First-principles data

When electrons in CaSnF6 (Fm-3m) is calculated with r2SCAN with spin–orbit coupling, the highest power factor over relaxation time (300 K) is 3.5 ×10¹⁰ W/(m K² s), the highest power factor over relaxation time (600 K) is 9.4 ×10¹⁰ W/(m K² s) and the highest power factor over relaxation time (900 K) is 16 ×10¹⁰ W/(m K² s).

When free carriers (electrons) in ScIr3B4 (No. 176) is calculated with r2SCAN with spin–orbit coupling (remark: The undoped crystal's own electrons and holes change the coefficient by 10 μV/K or more up to 10²¹ per cm³ at 300 K, up to 10²¹ at 600 K and up to 10²¹ at 900 K, and the second set's often at heavier doping and lower temperature too. Those values, of which some even have their sign reversed, hang on the overlap, and on giving electrons and holes the same relaxation time. r2SCAN can close a real gap. HSE06 gives these bands no gap), the Seebeck coefficient at 300 K (doping 1e+18 per cm³) is 27 μV/K, the Seebeck coefficient at 300 K (doping 1e+19 per cm³) is 27 μV/K, the Seebeck coefficient at 300 K (doping 1e+20 per cm³) is 28 μV/K and the Seebeck coefficient at 300 K (doping 1e+21 per cm³) is -12 μV/K.

We ran DFT-r2SCAN on AgGa(SeO4)2 (No. 12) and found that its electronic permittivity is 3.31, its ionic permittivity is 5.43, its refractive index is 1.82, its birefringence is 0.059, its reflectance below the gap is 0.085 and its electronic polarisability is 16.6 Å³ per formula unit.

We ran DFT-r2SCAN on Sc3Ni2Si3 (No. 63) (remark: without LO-TO splitting) and found that its highest zone-center phonon is 390 cm-1.

When BaCu2GeSeS3 (P1) is calculated with HSE06 with spin–orbit coupling, the undoped Seebeck coefficient (900 K) is -187 μV/K.

When TiSi2O6 (No. 15) (at 600 K) is calculated with DFT-r2SCAN, the frequency below which heat is carried (50%) is 95 cm-1 and the frequency below which heat is carried (90%) is 444 cm-1.

When electrons in Sr2CuGaO3S (P4/nmm) is calculated with HSE06 with spin–orbit coupling, the Seebeck coefficient at 900 K (doping 1e+18 per cm³) is -489 μV/K, the Seebeck coefficient at 900 K (doping 1e+19 per cm³) is -293 μV/K and the Seebeck coefficient at 900 K (doping 1e+20 per cm³) is -119 μV/K.

We ran HSE06 with spin–orbit coupling on Ta2NiSe7 (No. 12) and found that its undoped conductivity over relaxation time (third, 300 K) is 6.6 ×10¹⁸ per Ω m s, its undoped conductivity over relaxation time (third, 600 K) is 6.0 ×10¹⁸ per Ω m s and its undoped conductivity over relaxation time (third, 900 K) is 5.8 ×10¹⁸ per Ω m s.

We ran DFT-r2SCAN on BaMn2P2 (No. 139) and found that its highest mode slope is 6.1 cm-1/GPa, its highest mode Gruneisen parameter is 1.07, its least Gruneisen parameter of modes from 50 cm-1 is 0.6 and its bulk modulus is 55 GPa.

When BaSrNF (R3m) is calculated with DFT-r2SCAN, the energy above hull is 16 meV/atom, the cohesive energy is 4.38 eV/atom and the density is 5.18 g/cm³.

We ran r2SCAN with spin–orbit coupling on free carriers (electrons) in Ba3TiO5 (No. 140) and found that its Seebeck coefficient at 900 K (doping 1e+18 per cm³) is -747 μV/K, its Seebeck coefficient at 900 K (doping 1e+19 per cm³) is -549 μV/K, its Seebeck coefficient at 900 K (doping 1e+20 per cm³) is -351 μV/K and its Seebeck coefficient at 900 K (doping 1e+21 per cm³) is -152 μV/K.

When SrMg2P2 (No. 164) is calculated with r2SCAN with spin–orbit coupling, the undoped Seebeck coefficient with scattering by density of states (900 K) is -589 μV/K.

When free carriers (electrons) in AgScCr2O8·2H2O (No. 2) is calculated with r2SCAN with spin–orbit coupling, the highest power factor over relaxation time (300 K) is 13 ×10¹⁰ W/(m K² s), the highest power factor over relaxation time (600 K) is 16 ×10¹⁰ W/(m K² s) and the highest power factor over relaxation time (900 K) is 16 ×10¹⁰ W/(m K² s).

We ran DFT-r2SCAN on CaScF5 (No. 15) and found that its strongest infrared line is 503 cm-1, its strongest infrared line's intensity is 790 km/mol, its total infrared intensity is 2679 km/mol and its highest polar longitudinal frequency is 674 cm-1.

When CuMoO3F2 (No. 11) (at 300 K) is calculated with DFT-r2SCAN, the median speed (heat carriers along the best direction) is 2.2 km/s and the median lifetime (heat carriers along the best direction) is 1.4 ps.

When Bi2Ge2Se5 (No. 164) is calculated with r2SCAN with spin–orbit coupling (remark: The undoped crystal's own electrons and holes change the coefficient by 10 μV/K or more up to 10¹⁹ per cm³ at 600 K and up to 10²⁰ at 900 K, and the second set's often at heavier doping and lower temperature too. Those values hang on the gap, and on giving electrons and holes the same relaxation time. r2SCAN usually makes a gap too narrow. HSE06 gives these bands a gap of 0.39 eV), the undoped conductivity over relaxation time (a, 300 K) is 0.011 ×10¹⁸ per Ω m s, the undoped conductivity over relaxation time (a, 600 K) is 0.42 ×10¹⁸ per Ω m s, the undoped conductivity over relaxation time (a, 900 K) is 1.9 ×10¹⁸ per Ω m s, the undoped conductivity over relaxation time (c, 300 K) is 0.0066 ×10¹⁸ per Ω m s, the undoped conductivity over relaxation time (c, 600 K) is 0.24 ×10¹⁸ per Ω m s and the undoped conductivity over relaxation time (c, 900 K) is 0.93 ×10¹⁸ per Ω m s.

When NiPS (No. 198) is calculated with DFT-r2SCAN, the mean phonon frequency (Ni) is 205 cm-1, the mean phonon frequency (P) is 301 cm-1 and the mean phonon frequency (S) is 284 cm-1.

When Na2TiOS2 (P21/c) is calculated with DFT-r2SCAN, the mean on site force constant (Na) is 33 N/m, the mean on site force constant (Ti) is 410 N/m, the mean on site force constant (O) is 207 N/m and the mean on site force constant (S) is 116 N/m.

When CoTeSe2 (No. 11) is calculated with r2SCAN+rVV10 (remark: without LO-TO splitting), the highest zone-center phonon is 266 cm-1.

We ran DFT-r2SCAN on BaOsO3 (Pm-3m) and found that its volume is 13.1 Å³/atom.

We ran DFT-r2SCAN on MgGaAlO4 (P4122) and found that its rms displacement along one axis at 298 K (Mg) is 0.063 Å, its rms displacement along one axis at 298 K (Ga) is 0.055 Å, its rms displacement along one axis at 298 K (Al) is 0.057 Å and its rms displacement along one axis at 298 K (O) is 0.062 Å.

We ran DFT-r2SCAN on Na3Mg(CO3)2Cl (No. 203) (remark: without LO-TO splitting) and found that its highest zone-center phonon is 1566 cm-1.

When Y2GeO4(CO3) (No. 2) (at 600 K) is calculated with DFT-r2SCAN, the cubic forces at classical thermal displacements percent of harmonic is 19, the four phonon percent of heat carrying phonons scattering is 16 and the tunnelling percent of conductivity is 31.

We ran HSE06 with spin–orbit coupling on free carriers (electrons) in MgHgSe2 (No. 8) and found that its highest power factor over relaxation time (300 K) is 1.5 ×10¹⁰ W/(m K² s), its highest power factor over relaxation time (600 K) is 4.1 ×10¹⁰ W/(m K² s) and its highest power factor over relaxation time (900 K) is 7.3 ×10¹⁰ W/(m K² s).